{"compound": "K2 Mg1 S2 Se2 Zr1", "space_group": "P2/m", "method": "SCAN", "remark": "doubtful: it includes the strain energy of another functional's geometry", "energy of mixing from K2MgZrS4 and K2MgZrSe4 in the P2/m structure [meV/atom]": 4.676}